Calculated properties

At the r2SCAN meta-GGA level, Sr2PtTiO6 (P2_1/c) (300 K) shows a median mean free path of heat-carrying phonons of 13 nm, a κ-weighted median phonon speed of 3.0 km s⁻¹ and a median heat-carrier lifetime of 4.7 ps. According to r2SCAN meta-GGA, Cu2(AsO4)Cl (P2_1/m) (600 K) has an a-axis phonon thermal conductivity κ_ph of 1.2 W/m-K, a κ_L,b of 1.7 W/m-K and a lattice thermal conductivity along [001] of 2.2 W/m-K. According to r2SCAN+U and HSE06, Ca2TiMoO6 (P-1) has a maximum polar LO phonon wavenumber of 744 cm^-1. According to HSE06 + spin-orbit coupling, Bi4Te5S (Cm) has a S_undoped(300 K) of -17 μV K⁻¹, a S_undoped(600 K) of -14 μV K⁻¹ and a S_undoped(900 K) of -12 μV K⁻¹. At the r2SCAN+rVV10 level, InOBr (Pmmn) (300 K) shows a lattice thermal conductivity (k_L) of 5.0 W/m-K, an isotopically pure lattice thermal conductivity of 5.0 W/m-K, a lattice thermal conductivity of a polycrystal with 100 nm grains of 3.5 W/m-K, a phononic thermal diffusivity of 2.9 mm²/s, a volumetric heat capacity at constant volume of 1.70 MJ/(m³ K) and a mode-heat-capacity-weighted average anharmonic linewidth as a percentage of frequency of 2.7. According to r2SCAN and r2SCAN+rVV10, Sb3O2F5 (P2/c) (remark: has imaginary modes) has a maximum polar LO phonon wavenumber of 704 cm^-1. At the r2SCAN meta-GGA level, Al(SeO4)F (C2/c) shows a constant-volume specific heat (Cv, 298 K) of 0.637 J/g·K. According to HSE06 + spin-orbit coupling, Bi2Te2Se (P2_1/m) has an intrinsic carrier density at 300 K of 9.1e+17 cm^-3, an intrinsic carrier density at 600 K of 1.5e+19 cm^-3 and an intrinsic carrier density at 900 K of 5.6e+19 cm^-3. According to r2SCAN meta-GGA, ordered Zr0.5Ti0.5N (R-3m) has a total e–ph coupling constant of 0.82, a share of the total EPC constant due to the three lowest-frequency phonon branches of 46 %, a critical temperature for superconductivity of 13 K, an anisotropic superconducting transition temperature of 14 K, a McMillan T_c of 14 K and a critical temperature T_c estimated with the Allen–Dynes equation of 15 K. At the r2SCAN meta-GGA level, the Si 2p core level of La10Si8O3 (P6/mmm) (reference: silicon, in space group 227) shows a core-level binding energy referenced to the Fermi level of 98.33 eV, a core-level binding energy shift of -0.46 eV, an initial-state CLS of -0.05 eV and a final-state contribution to the core-level shift of -0.42 eV. According to r2SCAN meta-GGA, BaPdIn6 (P4/mmm) has a critical temperature for superconductivity with Coulomb parameter μ* = 0.10 of 0.26 K and a critical temperature for superconductivity with Coulomb parameter μ* = 0.16 of 0.00 K. According to r2SCAN meta-GGA, FePS (P2_1/c) (300 K) has a wavenumber below which modes carry 50% of the heat in a polycrystal with 100 nm grains of 201 cm^-1 and a wavenumber below which modes carry 90% of the heat in a polycrystal with 100 nm grains of 313 cm^-1. According to r2SCAN + spin-orbit coupling, BaSr2Sb2 (P-3m1) (remark: The undoped crystal's own electrons and holes change the coefficient by 10 μV/K or more up to 10¹⁸ per cm³ at 900 K, and the second set's often at heavier doping and lower temperature too. Those values hang on the gap, and on giving electrons and holes the same relaxation time. r2SCAN usually makes a gap too narrow. HSE06 gives these bands a gap of 1.58 eV) has a S_undoped(900 K) of -372 μV K⁻¹. At the HSE06 hybrid DFT level, Aurivillius-phase SrBi2Ta2O9 (Cmc2_1) shows an electronic dielectric constant of 4.87, a real part of the refractive index of 2.21, an optical birefringence of 0.035, a normal-incidence reflectivity from ε_∞ of 0.142 and an electronic contribution to the polarizability of 26.1 Å³ per formula unit. In experiments on SrBi2Ta2O9 (Cmc21), the electronic permittivity is 5.3. In experiments on SrBi2Ta2O9 (Cmc21), the refractive index is 2.25 (film, at 1064 nm). At the HSE06 + spin-orbit coupling level, electrons in the conduction band of Mg2GeO4 (Pnma) shows a Seebeck coefficient at 300 K and a carrier concentration of 1e+18 cm⁻³ of -373 μV K⁻¹, a Seebeck coefficient at 300 K and a carrier concentration of 1e+19 cm⁻³ of -185 μV K⁻¹ and a Seebeck coefficient at 300 K and a carrier concentration of 1e+20 cm⁻³ of -55 μV K⁻¹. At the r2SCAN meta-GGA level, Sr4Mg6F19 (I23) (remark: may be too low, without LO-TO splitting) shows a maximum phonon frequency of 514 cm^-1. At the r2SCAN meta-GGA level, BaBe2Si2O7 (Pmn21) (at 300 K) shows a third-order force as a percentage of the second-order force for classical thermal displacements of 13, a percent of heat-carrying phonon scattering due to four-phonon processes of 5 and a coherence contribution to lattice thermal conductivity in percent of 6. At the r2SCAN meta-GGA level, ordered Sn0.5Si0.5F3 (C2/c) shows a Sn root mean square displacement (1D RMSD) at 298 K of 0.121 Å, a Si root mean square displacement (1D RMSD) at 298 K of 0.098 Å and a F root mean square displacement (1D RMSD) at 298 K of 0.134 Å. According to r2SCAN + spin-orbit coupling, K2AuBi (Cmcm) (remark: The undoped crystal's own electrons and holes change the coefficient by 10 μV/K or more up to 10¹⁸ per cm³ at 900 K, and the second set's often at heavier doping and lower temperature too. Those values hang on the gap, and on giving electrons and holes the same relaxation time. r2SCAN usually makes a gap too narrow. HSE06 gives these bands a gap of 1.28 eV) has a S_undoped(600 K) of -418 μV K⁻¹ and a S_undoped(900 K) of -330 μV K⁻¹. At the r2SCAN meta-GGA level, CuAl3As2Se2 (P-4m2) shows a VBM shift per unit temperature at 300 K excluding lattice expansion of 0.06 meV/K, a VBM ZPR (fixed lattice) of 26 meV and a valence band edge shift at 300 K (fixed lattice) of 34 meV. At the r2SCAN meta-GGA level, MgRhF6 (R-3) shows a Mg root mean square displacement (1D RMSD) at 0 K of 0.053 Å, a Rh root mean square displacement (1D RMSD) at 0 K of 0.034 Å and a F root mean square displacement (1D RMSD) at 0 K of 0.063 Å. According to HSE06 + spin-orbit coupling, electrons in Mg2ZrO4 (C2/m) has a Seebeck coefficient at 600 K and a carrier concentration of 1e+18 cm⁻³ of -587 μV K⁻¹, a Seebeck coefficient at 600 K and a carrier concentration of 1e+19 cm⁻³ of -391 μV K⁻¹, a Seebeck coefficient at 600 K and a carrier concentration of 1e+20 cm⁻³ of -208 μV K⁻¹ and a Seebeck coefficient at 600 K and a carrier concentration of 1e+21 cm⁻³ of -91 μV K⁻¹. According to r2SCAN meta-GGA, Sc2CrTeO8 (Cmmm) has an RMS atomic displacement (Te, a axis, 298 K) of 0.049 Å, a r.m.s. amplitude of vibration of tellurium parallel to the b axis at 298 K of 0.057 Å, a u_rms of Te along c at 298 K of 0.047 Å, an RMS atomic displacement (O, a axis, 298 K) of 0.074 Å, a r.m.s. amplitude of vibration of oxygen parallel to the b axis at 298 K of 0.082 Å and a u_rms of O along c at 298 K of 0.067 Å. According to r2SCAN+U, rhombohedral FeF3 (R-3c) (remark: without LO-TO splitting) has a highest phonon wavenumber at q = 0 (without LO–TO splitting) of 633 cm^-1.